DFT results

hybrid DFT (HSE06) gives KBaSnNbO6 [F-43m] a computed band gap of 4.7 eV.

HSE06@PBE predicts that Mg3Zn2S5 [Immm] (-2% uniaxial strain along [010]) has a computed band gap of 2.2 eV.

DFT (PBE) gives ScBi2CuSe5 [P3m1, trigonal] (remark: doubtful: the gap is so narrow that the bands may be crossed or inverted) a computed band gap of 0.1 eV.

DFT-LDA gives hexagonal BN a computed band gap of 3.4 eV. Measurements on it find a band gap of 6.4 eV (hexagonal, approximate).

B3LYP predicts that HgCd2Te3 [P3m1, trigonal] has a computed band gap of 1.2 eV.

hybrid DFT (HSE06) predicts that MgPbSeTe [R3m, rhombohedral] (fixed PbCdSeTe cell) has a computed band gap of 0.9 eV.

DFT (r2SCAN) gives ZnTi3 [Pm-3m, cubic] (fixed Ti3Ag cell) a computed band gap of 0.0 eV.

MS2 predicts that TiVSi2 [Cmmm, orthorhombic] (uniaxially strained by -1.5% along [001]) has a computed band gap of 0.0 eV.

DFT (r2SCAN) gives AlLaSc2O6 [R3, rhombohedral] (fixed Sc2InAlO6 cell) a computed band gap of 4.9 eV.

HSE03 predicts that Zn4SSe2Te [Pmm2, orthorhombic] (uniaxially strained by -1% along [100]) has a computed band gap of 1.9 eV.

SCAN predicts that NiCo2RuSi8 [P2/m, monoclinic] (ε_biax = -1% in the (001) plane) has a computed band gap of 0.0 eV.

LAK predicts that NaLaZr2O6 [I-42m] has a computed band gap of 4.3 eV.

LAK gives TaZrHf2Si4 [Pmm2, orthorhombic] a computed band gap of 0.0 eV.

DFT-LDA predicts that Y4Sb2Se3 [P-43m, cubic] has a computed band gap of 0.0 eV.

rSCAN gives ordered Zr0.5Ti0.5 [Pm-3m, cubic] (pressure: 15 GPa) a computed band gap of 0.0 eV.

hybrid DFT (HSE06) gives PtZrSi [Pnma, orthorhombic] (+3.6% shear deformation between [001] and [010]) a computed band gap of 0.0 eV.